W2Mo5Co in Pmmm by r2SCAN meta-GGA => atomic volume 15 A^3/atom